DFT results

AlMe3 adsorbed on amorphous SiO2 with 4.1 OH per nm², not dissociated, surface concentration 0.69E14 cm-2; r²SCAN+rVV10 (remark: one small patch, and a learned potential made the glass; the surface is metastable, as it has a lower form; at best metastable, as a reacted form is lower in r2SCAN+rVV10); deformation energy of the surface: 0.16 eV; deformation energy of the adsorbate: 0.25 eV; interaction energy between the distorted adsorbate and distorted surface: -1.56 eV; ΔEc,nl on adsorption (nonlocal dispersion term): -0.23 eV
TiCl4 on AlN(0001) where each top Al atom carries either OH (three in four) or H2O (one in four), not dissociated, surface concentration 1.00E14 cm-2; r²SCAN+rVV10 (remark: the slab has an unscreened polarization field; the surface is metastable, as it has a lower form; a bond of the surface opens); deformation energy of the surface: 0.64 eV; deformation energy of the adsorbate: 0.87 eV; interaction energy between the distorted adsorbate and distorted surface: -2.01 eV; ΔEc,nl on adsorption (nonlocal dispersion term): -0.41 eV; zero-point vibrational energy difference upon adsorption: 0.03 eV; maximum harmonic frequency of the adsorbate: 466 1/cm
N2O adsorbed on bare monoclinic HfO2(-111), coverage 0.76 per nm², intact; r²SCAN+rVV10; deformation energy of the surface: 0.04 eV; deformation energy of the adsorbate: 0.01 eV; interaction energy between the distorted adsorbate and distorted surface: -0.62 eV; ΔEc,nl on adsorption (nonlocal dispersion term): -0.17 eV; zero-point vibrational energy difference upon adsorption: 0.03 eV; maximum harmonic frequency of the adsorbate: 2369 1/cm
CoCp(CO)2 adsorbed on Si(100)-(2×1), with one F on each dimer atom, not dissociated, surface concentration 0.85E14 cm-2; r²SCAN+rVV10 (remark: at best metastable, as a reacted form is lower in r2SCAN+rVV10); deformation energy of the surface: 0.02 eV; deformation energy of the adsorbate: 0.01 eV; interaction energy between the distorted adsorbate and distorted surface: -0.64 eV; ΔEc,nl on adsorption (nonlocal dispersion term): -0.34 eV
H2O on the bare TiN(100) surface, not dissociated, surface concentration 0.86E14 cm-2; r²SCAN+rVV10; deformation energy of the surface: 0.04 eV; deformation energy of the adsorbate: 0.00 eV; interaction energy between the distorted adsorbate and distorted surface: -0.76 eV; ΔEc,nl on adsorption (nonlocal dispersion term): -0.13 eV; zero-point vibrational energy difference upon adsorption: 0.08 eV; maximum harmonic frequency of the adsorbate: 3760 1/cm
atomic H adsorbed on hydroxylated monoclinic ZrO2(-111), with 2.3 terminal OH, 2.3 bridging OH and 2.3 H2O per nm², areal density of adsorbates: 0.75 nm⁻²; r²SCAN+rVV10; deformation energy of the surface: 1.11 eV; interaction energy between the distorted adsorbate and distorted surface: -1.99 eV; ΔEc,nl on adsorption (nonlocal dispersion term): -0.05 eV; zero-point vibrational energy difference upon adsorption: 0.30 eV; maximum harmonic frequency of the adsorbate: 3575 1/cm
GeH4 adsorbed on amorphous Al2O3 with 7.2 F per nm², not dissociated, surface concentration 0.90E14 cm-2; r²SCAN+rVV10 (remark: one small patch, and a learned potential made the glass; the surface is metastable, as it has a lower form); deformation energy of the surface: 0.11 eV; deformation energy of the adsorbate: 0.06 eV; interaction energy between the distorted adsorbate and distorted surface: -0.64 eV; ΔEc,nl on adsorption (nonlocal dispersion term): -0.16 eV; zero-point vibrational energy difference upon adsorption: 0.06 eV; maximum harmonic frequency of the adsorbate: 2228 1/cm
Ta(NtBu)(NEt2)3 adsorbed on β-Si3N4(0001) with 6.0 NH2 and 6.0 NH per nm², not dissociated, surface concentration 0.67E14 cm-2; r²SCAN+rVV10; deformation energy of the surface: 0.02 eV; deformation energy of the adsorbate: 0.09 eV; interaction energy between the distorted adsorbate and distorted surface: -1.05 eV; ΔEc,nl on adsorption (nonlocal dispersion term): -0.78 eV
trimethylgallium molecule adsorbed on the bare (110) surface of RuAl, not dissociated, surface concentration 1.00E14 cm-2; r²SCAN+rVV10 (remark: at best metastable, as a reacted form is lower in r2SCAN+rVV10); deformation energy of the surface: 0.28 eV; deformation energy of the adsorbate: 1.73 eV; interaction energy between the distorted adsorbate and distorted surface: -3.80 eV; ΔEc,nl on adsorption (nonlocal dispersion term): -0.51 eV
NiCp2 adsorbed on bare Mo(110), not dissociated, surface concentration 0.89E14 cm-2; r²SCAN+rVV10 (remark: partly dissociated, with a bond stretched by over 18%; at best metastable, as a reacted form is lower in r2SCAN+rVV10); deformation energy of the surface: 0.79 eV; deformation energy of the adsorbate: 5.39 eV; interaction energy between the distorted adsorbate and distorted surface: -10.05 eV; ΔEc,nl on adsorption (nonlocal dispersion term): -1.11 eV
SiMe4 adsorbed on Ge(100)-(2×1), with one Cl on each dimer atom, not dissociated, surface concentration 0.78E14 cm-2; r²SCAN+rVV10; deformation energy of the surface: 0.00 eV; deformation energy of the adsorbate: 0.00 eV; interaction energy between the distorted adsorbate and distorted surface: -0.28 eV; ΔEc,nl on adsorption (nonlocal dispersion term): -0.21 eV
CH4 over Ir(111) partly covered by a (2×2) O adlayer of one-quarter monolayer in fcc threefold hollows, not dissociated, surface concentration 0.98E14 cm-2; r²SCAN+rVV10; deformation energy of the surface: 0.01 eV; deformation energy of the adsorbate: 0.02 eV; interaction energy between the distorted adsorbate and distorted surface: -0.31 eV; ΔEc,nl on adsorption (nonlocal dispersion term): -0.18 eV; zero-point vibrational energy difference upon adsorption: 0.01 eV; maximum harmonic frequency of the adsorbate: 3170 1/cm
HF adsorbed on fluorinated anatase TiO2(101), with 5.2 terminal F and 5.2 bridging F per nm², coverage 0.86 per nm², intact; r²SCAN+rVV10; deformation energy of the surface: 0.04 eV; deformation energy of the adsorbate: 0.00 eV; interaction energy between the distorted adsorbate and distorted surface: -0.30 eV; ΔEc,nl on adsorption (nonlocal dispersion term): -0.08 eV; zero-point vibrational energy difference upon adsorption: 0.06 eV; maximum harmonic frequency of the adsorbate: 3922 1/cm
AlMe2Cl adsorbed on bare C54-TiSi2(001), coverage 0.64 per nm², intact; r²SCAN+rVV10 (remark: the thin slab distorts; the surface is metastable, as it has a lower form; at best metastable, as a reacted form is lower in r2SCAN+rVV10); deformation energy of the surface: 0.31 eV; deformation energy of the adsorbate: 1.19 eV; interaction energy between the distorted adsorbate and distorted surface: -3.70 eV; ΔEc,nl on adsorption (nonlocal dispersion term): -0.41 eV
InCl3 on θ = 0.25 ML O (hcp hollows, 2×2) on Ru(0001), not dissociated, surface concentration 0.99E14 cm-2; r²SCAN+rVV10 (remark: partly dissociated, with a bond stretched by over 18%; at best metastable, as a reacted form is lower in r2SCAN+rVV10); deformation energy of the surface: 0.15 eV; deformation energy of the adsorbate: 2.52 eV; interaction energy between the distorted adsorbate and distorted surface: -5.83 eV; ΔEc,nl on adsorption (nonlocal dispersion term): -0.68 eV; zero-point vibrational energy difference upon adsorption: 0.01 eV; maximum harmonic frequency of the adsorbate: 379 1/cm